## galena (PbS) (Fm-3m), interstitial Ar, with the pure elements as reservoirs
HSE06 hybrid DFT results
remark: a lower state may be missing; not checked against measurements
formation energy with Fermi level in mid gap: 3.42 eV
most stable charge with Fermi level in mid gap: 0.00 e
formation energy with Fermi level at valence band top (charge 0): 3.42 eV

## Al2SbAs (P-4m2), Sn on As's site, an ordered alloy, with the pure elements as reservoirs
r2SCAN+rVV10 with HSE06 band edges results
remark: not checked against measurements
formation energy with Fermi level in mid gap: 2.08 eV
most stable charge with Fermi level in mid gap: -1 e